First-principles data

With DFT (r2SCAN), we obtain for chalcopyrite cadmium silicon arsenide (I-42d) (at 600 K) a median free path (heat carriers) of 100 nm, a median speed (heat carriers) of 2.3 km/s and a median lifetime (heat carriers) of 36 ps. With DFT (r2SCAN), we obtain for monoclinic lanthanum oxyorthosilicate (at 300 K) a median free path (heat carriers) of 23 nm, a median speed (heat carriers) of 2.7 km/s and a median lifetime (heat carriers) of 6.9 ps.